## Si(001)-(2×1) with no spectator adsorbates around the reaction site, reaction AsHC(CH3)3* → AsH* + H* + CH2C(CH3)2(g) (β-hydride elimination; the group's β H atom goes to a surface Si atom that is two bonds from its site) at the two atoms of one dimer (Si-AsHC(CH3)3 and Si-H), 2.36 nm² cell
RPBE//r²SCAN+rVV10 results
remark: not checked against measurements; a bare dimer is flat rather than buckled in some state
activation barrier: 1.45 eV
reverse barrier (from the adsorbed products): 0.90 eV

## methylated a-SiO₂ representing SiOCH, with surface densities of 2.8 nm⁻² for Si-CH₃ and 1.4 nm⁻² for OH, reaction O-H* + SiMe3Cl → O-SiMe3* + HCl (SiMe3Cl = chlorotrimethylsilane), 1.45 nm² cell
r²SCAN+rVV10 results
remark: this method missed its lab check on barriers; one patch of a glass that a learned potential made; the slab may have a lower form
activation barrier (from the adsorbed state): 1.38 eV
transition-state energy (relative to the separated reactants): 0.77 eV